## amorphous InGaZnO4 with a low mass density of 4.75 g cm⁻³, O atom (bonded to 1 In, 1 Ga and 1 Zn; 3.17 Å from the defect) at an O vacancy (charge 0; the missing O was bonded to 3 In and 1 Ga; nearest metals In at 1.6 Å, In at 2.2 Å, In at 2.5 Å, Ga at 2.6 Å and Zn at 3.4 Å)
r2SCAN meta-GGA results
remark: such values missed their lab check; a learned potential made the glass
quadrupole coupling C_Q of ¹⁷O: 6.08 MHz
field-gradient asymmetry η: 0.45